Simulation summary

Compound, Symmetry, Method, Magnetic moment per atom [μB/atom]
NaLi2VO4, I-42m, r2SCAN+rVV10, 0.0